First-principles data

Calculations on K₂MoBr₄F₂ (space group #69) with r2SCAN+U+rVV10 yield a hole mass (along a) of 5.1 m_e, a hole mass (along b) of 41 m_e and a hole mass (along c) of 48 m_e.
With r2SCAN+U+rVV10, we obtain for CrVO₂Br₂ (space group #25) a hole mass (along b) of 1.6 m_e, a hole mass (along a) of 4.2 m_e and a hole mass (along c) of 10 m_e.